Calculated properties

r2SCAN+rVV10 gives a supported Rh2 cluster on SiO₂(101) in the α-cristobalite phase, terminated with 4.9 Si-H groups/nm² (most stable isomer identified, with any surface reaction) (remark: it reacts with the surface, and a lower structure may well be missing) a shortest Rh-Rh distance within the cluster of 2.44 Å, a shortest distance to a surface H atom of 1.53 Å, a net Bader charge on the cluster of -0.84 e, a net Hirshfeld spin moment on the cluster of 0.0 μB and an adhesion energy against the free cluster frozen in this shape (positive if bound) of 4.60 eV. rev-vdW-DF2 predicts that the formation of AlI₂* and CH₃CH(CH₂)CH₃* from Al(CH₃CH(CH₂)CH₃)I2* on the Al₃Ta(110) surface terminated by aluminum (remark: this method puts whole depositions too far uphill) has a reaction energy (each species adsorbed separately) of 0.46 eV. CCSD(T)//ωB97X-D3(BJ) gives the gas-phase dissociation GeH(GeH3) → GeH + GeH3 (remark: not checked against measurements) a bond dissociation energy at 0 K of 2.33 eV. HSE06+rVV10 on r2SCAN+rVV10 geometries predicts that Na on free-standing pristine 1L h-BN under +6% biaxial strain (tensile) (adatom at its adsorption site, supercell with 72 sheet atoms) has a highest filled level relative to the vacuum (on the atom's side) of -3.19 eV and a lowest empty level relative to the vacuum (on the atom's side) of -1.85 eV. ωB97M-V/C-PCM//B3LYP-D4 gives the aqueous cleavage of the Si-Ge bond of Si(GeH3)(OH)2-GeH3 (a cluster model of SiGe) by F⁻ (3 further explicit waters, etchant at 1 mol/L, associative path) (remark: this method missed its lab check) a Gibbs energy of the reactant complex relative to the separated reactants (25 °C) of 11.1 kJ/mol, a Gibbs energy of the first transition state relative to the separated reactants (Si-F forms, 25 °C) of 36.4 kJ/mol, a Gibbs energy of the first intermediate relative to the separated reactants (adduct, 25 °C) of 13.3 kJ/mol, a Gibbs energy of the second transition state relative to the separated reactants (Si-Ge breaks, 25 °C) of 17.2 kJ/mol, a Gibbs energy of the second intermediate relative to the separated reactants (with the bond broken and a new group on the center, 25 °C) of -5.3 kJ/mol and a Gibbs energy of the third transition state relative to the separated reactants (H transfer, 25 °C) of 3.3 kJ/mol. GGA-PBEsol gives a fully strained (unrelaxed in-plane) epitaxial Nb layer on Al(110) (remark: the same calculation in r2SCAN+rVV10 missed its lab check on wetting) an energy per atom to add monolayer 1 from the unstrained bulk metal (negative if it wets) of 0.87 eV, an energy per atom to add monolayer 2 from the unstrained bulk metal of 0.11 eV, an energy per atom to add monolayer 3 from the unstrained bulk metal of 0.16 eV, a change in surface energy from the first monolayer, against the bulk metal of 1.22 J/m² and an energy per atom to bury the first monolayer under the substrate's top layer of -1.38 eV. ωB97M-V//ωB97X-D3(BJ) gives removal of one neutral hydrogen atom from gaseous SiH₂(SH)⁻ to leave SiH(SH)⁻ (remark: not checked against measurements) a dissociation energy at 0 K of 3.24 eV. ωB97X-D3(BJ) gives the SiHCl₃ + HCOOH → SiCl₃OCHO + H₂ TS (protolysis, gas phase) (on the singlet potential energy surface) a magnitude of the imaginary frequency of 790 cm-1, a Si-H distance (additional bond between the two reactants) of 2.28 Å, a Si-H Mayer bond order (additional bond between the two reactants) of 0.13 and a total Hirshfeld charge on the first reactant's atoms of -0.19 e. HSE06 on r2SCAN geometries predicts that an In atom (bonded to 5 O; to 6 O without the defect; 2.58 Å from the defect) at interstitial H (charge -1; as a hydroxyl; nearest metals Zn at 2.4 Å, In at 2.6 Å, In at 2.6 Å, In at 3.0 Å and In at 3.0 Å) in a-In–Ga–Zn–O with cation ratio In:Ga:Zn = 4:2:3 (remark: such values missed their lab check, which had only other elements; a learned potential made the glass; it may ionize in a larger cell; metals trap two of the electrons, and in HSE06 such forms are almost never as stable as charge +1; includes a lasting rearrangement of the glass) has a quadrupole coupling C_Q of ¹¹⁵In of 184 MHz. LAK + Boltzmann transport with a constant mean free path gives Au1 Ca1 In1 [Pnma] (r²SCAN geometry, b < a < c setting) (remark: the same calculation in r2SCAN missed its lab check) an apparent carrier density from the size of the mean Hall coefficient at 295 K of 2.23 ×10²² cm⁻³ and a Hall mobility at 295 K per nm of mean free path of 1.26 cm²/(V s). ωB97M-V//ωB97X-D3(BJ) gives gaseous OsI3 (name: osmium triiodide) (remark: not checked against measurements; probably a little low, as the bonds to iodine come out too short) a vertical electron affinity of 2.90 eV and an anion vertical detachment energy of 3.79 eV. scalar-relativistic r2SCAN predicts that an isolated pair of neutral Ti and Lu atoms (lowest electronic state found) has a highest occupied orbital energy (0.3 Å apart) of -5.40 eV, a highest occupied orbital energy (0.35 Å apart) of -5.34 eV, a highest occupied orbital energy (0.4 Å apart) of -4.94 eV, a highest occupied orbital energy (0.45 Å apart) of -4.91 eV, a highest occupied orbital energy (0.5 Å apart) of -4.88 eV and a highest occupied orbital energy (0.6 Å apart) of -4.66 eV. HSE06//r2SCAN+rVV10 predicts that a β-Si₃N₄(101̄0) slab with 2.3 HF adsorbed per nm² of its initially bare face (1.32 nm² supercell) (remark: a rebuilt layer, which a real surface needn't reach) has a shift of the vacuum level from the unmodified surface (against the potential deep in the slab) of -0.28 eV. LAK on r2SCAN geometries gives an O atom (bonded to 3 In and 1 Ga; 3.40 Å from the defect) at interstitial H (charge -1; as H on metal; nearest metals Ga at 1.8 Å, In at 1.8 Å, In at 2.9 Å, Ga at 3.0 Å and Ga at 3.3 Å) in non-crystalline In-Ga oxide of metal composition In:Ga = 2:1 (remark: such values missed their lab check; a learned potential made the glass; usually not the lowest form at this charge) a quadrupole coupling C_Q of ¹⁷O of 2.91 MHz. r2SCAN+rVV10 with HSE06 band edges predicts that Ru_As in alpha-arsenic(III) telluride [C2/m] (Wyckoff letter i, multiplicity 4, bonded to 6 Te, mean bond length 2.87 Å) (remark: spin-orbit coupling matters here, and is left out; less sure for a partly filled d or f shell; this method missed its lab check) has a transition level above valence band (0/-1) of 0.35 eV and a transition level below conduction band (0/-1) of 0.42 eV. r2SCAN+rVV10 gives MoCl5 adsorbed on a full inhibitor layer of ethanol (bound by EtOH → C2H5O* + ½ H2; 4.2 per nm²) on bare Pt(111) (1.67 nm² cell) (remark: the reference layer relaxed to a lower form) a shortest distance from the molecule's Cl to the surface's Pt of 2.42 Å, a shortest distance from the molecule's Mo to an inhibitor's O of 2.16 Å, a height of the precursor's Mo above the undisturbed layer's top heavy atom of 1.0 Å and a net Bader charge of the adsorbed molecule of -0.76 e. r2SCAN+rVV10 gives the reaction SnCl2(g) → SnCl2* (addition to dangling bonds; the Sn atom bridges the two sites) at the two atoms of one dimer (bare Si and bare Si) on otherwise Cl-terminated Si(001)-(2×1) (cell area 2.36 nm²) (remark: this method missed its lab check on barriers; no saddle was found) an activation barrier (from the start of the path) of 0.00 eV. PBEsol on HSE06 geometries predicts that N on O's site next to a vacancy of O in monoclinic HfO2 [P21/c] (charge 0, spin 1/2, on the O site with 4 Hf at a mean 2.20 Å and the O site with 3 Hf at a mean 2.08 Å, about C1 symmetry, nucleus: Hf with 7 O at 2.05 to 2.25 Å, 3.37 Å from the atom with the most spin) has a net spin on the atom (in its Voronoi cell) of 0.006 electrons. rev-vdW-DF2 gives MoO₂Br bound to the silicon-terminated (101̄1) face of hexagonal-phase MoSi₂ (remark: this method missed its lab check) an adsorption energy (negative if bound) of -4.82 eV and a formation energy (against Mo(s), HBr(g), H2O(g) and H2(g)) of -3.11 eV. DD-PBE0 on r2SCAN geometries gives Ba_i in amorphous SiO₂ (total cell charge 0, mean over cells of the lowest-energy site) (remark: not checked against measurements; a learned potential made the glass) a solution energy (against a free Ba atom) of -2.19 eV. HISS predicts that substitutional Al on an Ga site with added H near the amorphous SiO₂/amorphous InGaZnO₄ interface (d_int = 6.4 Å (in a-InGaZnO₄, from interface #1)) (remark: one site in one model; shallow levels aren't counted) has a stable charge across the gap of amorphous InGaZnO4 of 1 e. ωB97X-D3(BJ) predicts that gaseous SiCl2(NCMe) (name: (acetonitrile)dichlorosilicon) has a zero-point energy of 1.374 eV. LAK on r2SCAN geometries gives a Zn atom (bonded to 4 O; 3.77 Å from the defect) at interstitial H (charge -1; as a hydroxyl; nearest metals Zn at 2.3 Å, In at 2.5 Å, In at 2.6 Å, In at 3.0 Å and Ga at 3.5 Å) in amorphous InGaZnO4 of low density (5.53 g/cm³) (remark: such values missed their lab check; a learned potential made the glass; metals trap two of the electrons, and in HSE06 such forms are almost never as stable as charge +1; includes a lasting rearrangement of the glass) a quadrupole coupling C_Q of ⁶⁷Zn of 42.9 MHz. PBEsol on r2SCAN+rVV10 geometries gives a perovskite superlattice with SrTiO₃ and LaAlO₃ layered parallel to the (001) plane (alternating 1 and 1 cation layers, zero stress, space group P4bm, pseudocubic axes with a ≤ b) (remark: this method missed its lab check) an optical permittivity along a of 5.42, an optical permittivity along b of 5.42 and an optical permittivity along c of 5.24.